compound & space group & functional & remark & formation energy [eV per atom] \\
\hline
PbCuOF & No. 129 & SevenNet-0 (machine-learned potential) & - & -1.1 \\
ScInN2 & No. 156 & DFT-LDA & doubtful: it includes the strain energy of another functional's geometry & -1.1 \\
B2AsSb & R3m & PET-MAD-S 1.6 (machine-learned potential) & - & 0.2 \\
Fe2CoNi & No. 160 & PET-OMat-S (machine-learned potential) & - & 0.0 \\